DFT results

Al3 Sc1 (No. 221), L1_2 structure, at 4 GPa hydrostatic pressure, uniaxial tension along [100], other stresses relaxed, stress and strain measured from the pressurized state by RPBE (remark: past the first instability in r2SCAN) → σ_true (tension, ε = 15%) 15.7 GPa, σ_true (tension, ε = 17.5%) 16.7 GPa, σ_true (tension, ε = 20%) 17.8 GPa, σ_true (tension, ε = 22.5%) 18.7 GPa, σ_true (tension, ε = 25%) 19.4 GPa, σ_true (tension, ε = 27.5%) 19.8 GPa